DFT results

With HISS, we obtain for Co₂PdNi(112̄0) surface [P6̄m2, hexagonal] (3.8 Å thick film) (remark: doubtful: it includes the strain energy of another functional's geometry) a surface energy of 1.27 J/m2.
With DFT-HSE06, we obtain for the (100) surface of La5Se4S [I4/mmm] (6.3 Å film) (remark: doubtful: it includes the strain energy of another functional's geometry) a surface energy of 0.87 J/m2.